Simulation summary

LAK on r2SCAN geometries predicts that a Ga atom (bonded to 5 O at 1.88 to 2.02 Å) (the lower in coupling of 2 such) in amorphous In-Ga oxide (In:Ga = 1:5) (defect-free, quenched sample 2) (remark: such values missed their lab check; a learned potential made the glass; the sign means little, as η is near 1) has a NQCC C_Q for Ga-71 of -17.6 MHz.
DFT-r2SCAN gives a Ga atom (bonded to 4 O; 3.71 Å from the defect) at an O vacancy (charge +2; the missing O was bonded to 2 In, 1 Ga and 1 Zn; nearest metals Zn at 2.5 Å, In at 2.5 Å, Ga at 2.7 Å, In at 2.8 Å and Zn at 3.1 Å) in InGaZnO4 (amorphous) (remark: such values missed their lab check; a learned potential made the glass) a NQCC C_Q for Ga-71 of 20.9 MHz and an electric field gradient asymmetry parameter of 0.63.
LAK on r2SCAN geometries predicts that a Ga atom (bonded to 4 O; 3.76 Å from the defect) (the higher in coupling of 2 such) at interstitial H (charge -1; as H on metal; nearest metals In at 1.9 Å, In at 2.0 Å, In at 3.2 Å, In at 3.4 Å and In at 3.5 Å) in amorphous InGaO_x (In/Ga = 3/1) (remark: such values missed their lab check; a learned potential made the glass; usually not the lowest form at this charge) has a NQCC C_Q for Ga-71 of 15.3 MHz.
LAK on r2SCAN geometries predicts that a Ga atom (bonded to 4 O; 3.25 Å from the defect) at interstitial H (charge -1; as H on metal; nearest metals In at 1.9 Å, In at 2.0 Å, In at 2.4 Å, Ga at 2.7 Å and Ga at 3.2 Å) in amorphous In-Ga oxide (In:Ga = 2:1) (remark: such values missed their lab check; a learned potential made the glass; usually not the lowest form at this charge; the sign means little, as η is near 1) has a NQCC C_Q for Ga-71 of 8.9 MHz.